formula, symmetry, functional, result
EuAuSb, P63/mmc, BLYP, Eu spin moment 6.90 μB
EuIrGe3, I4mm, r2SCAN+D3, Eu spin moment 6.75 μB
europium oxysulfate (Eu2O2(SO4)), C2/c, HSE06+D3, Eu spin moment 5.88 μB; O spin moment 0.05 μB
Li2EuGeS4, I-42m, rev-vdW-DF2, Eu spin moment 6.79 μB